First-principles data

In5NP4 (R3m), +3% uniaxial strain along [0001] | DFT-PBEsol | lowest Γ-point phonon frequency excluding acoustic modes (imaginary reported as negative): 37.30 cm^-1
Pb4SSeTe2 (R-3m) | DFT-PBEsol | lowest Γ-point phonon frequency excluding acoustic modes (imaginary reported as negative): 37.18 cm^-1
CuScTe2 (R3m) | DFT (r2SCAN) | lowest Γ-point phonon frequency excluding acoustic modes (imaginary reported as negative): 27.29 cm^-1
hexagonal perovskite BaNiO3, +0.75% biaxial strain in the (10-10) plane | DFT-PBEsol | lowest Γ-point phonon frequency excluding acoustic modes (imaginary reported as negative): -35.84 cm^-1
GeSbSe3 (R-3), +0.5% uniaxial strain along [1-100] | rVV10 | lowest Γ-point phonon frequency excluding acoustic modes (imaginary reported as negative): 34.81 cm^-1
Mg2Si (Fm-3m), +2% biaxial strain in the (111) plane | PBEsol+D3(BJ) | lowest Γ-point phonon frequency excluding acoustic modes (imaginary reported as negative): 278.4 cm^-1
Ca2Rh2Zn (Immm) | DFT (r2SCAN) | lowest Γ-point phonon frequency excluding acoustic modes (imaginary reported as negative): 89.65 cm^-1
CdHg2Zn2S5 (R3m) | DFT (r2SCAN) | lowest Γ-point phonon frequency excluding acoustic modes (imaginary reported as negative): 17.66 cm^-1
Cd2Si2P3Sb (C2) | PET-OMat-S (machine-learned potential) | lowest Γ-point phonon frequency excluding acoustic modes (imaginary reported as negative): 55.68 cm^-1
NiSnO2 (P63/mmc) | DFT (r2SCAN) (remark: not the ground state) | lowest Γ-point phonon frequency excluding acoustic modes (imaginary reported as negative): 30.61 cm^-1
AgCuGa2O4 (P-6m2), -3.6% biaxial strain in the (0001) plane, other dimensions held | DFT-PBEsol | lowest Γ-point phonon frequency excluding acoustic modes (imaginary reported as negative): 37.70 cm^-1
Ta3Ag (Pm-3n) | DFT (r2SCAN) | lowest Γ-point phonon frequency excluding acoustic modes (imaginary reported as negative): 73.26 cm^-1